{"compound": "freestanding (110)-oriented cubic Fm-3m HfO2 thin film with a thickness of 8 cation layers", "system": "with 2 H2O taken up on each face per 36 Å² cell", "method": "r2SCAN on r2SCAN+rVV10 geometries", "remark": "the same calculation in r2SCAN+rVV10 missed its lab check; the film left that phase as it relaxed, and what it became depends on the search; rough, as the bare film leaves this phase", "average adsorption energy E_ads per H2O molecule, referenced to the clean slab (negative if favourable) [eV]": -1.991}
{"compound": "free-standing (001) slab of polar orthorhombic (Pca21) ZrO2 with 6 cation layers", "system": "polar axis c, with 1 × (NH2⁻ added on the positive face and H⁺ added on the negative face) per 27 Å² cell", "method": "PBEsol on r2SCAN+rVV10 geometries", "remark": "not checked against measurements; rough, as the bare film leaves this phase", "ΔE_rxn per pair of charges added to the faces (clean-slab reference, NH3 consumed, exothermic if negative) [eV]": -0.825}
{"compound": "isolated slab with 8 metal-atom layers built from bulk P42/nmc Hf0.5Zr0.5O2 in the (112) orientation", "system": "indexed on a 3.6 × 3.6 × 5.2 Å cell, Hf and Zr in alternate planes, with 2 × (O replaced by 2 F) on each face per 37 Å² cell", "method": "r2SCAN+rVV10", "remark": "not checked against measurements; rough, as the bare film leaves this phase", "total-energy change per oxygen atom of the bare film replaced by 2 F, with uptake of HF and release of H2O (exothermic if negative) [eV]": -2.571}